r²SCAN+rVV10 gives natroxalate (disodium oxalate) a D_calc of 2.45 g/cm³, an energy above the lowest-energy combination of other phases of 19 meV atom⁻¹ and a cohesive energy (E_coh) of 5.31 eV/atom. r²SCAN predicts that a (010) slab of RhLu7Ge4O20 (P1, no. 1) has a surface energy σ of 1.11 J/m2. r²SCAN predicts that Na2ZnNiO4 (P4122) has a net spin moment of 0.00 μ_B/atom. r²SCAN predicts that a (211) slab of MgCa3O (Pm-3m, no. 221) has a surface energy σ of 0.72 J/m2.